W2S3Te (C2/m, #12), 2D sheet, N = 2 layers
functional: LDA
calculated E_g: 0.86 eV

ZrNbFe2AsP (Pmn21)
functional: PBEsol
calculated E_g: 0.00 eV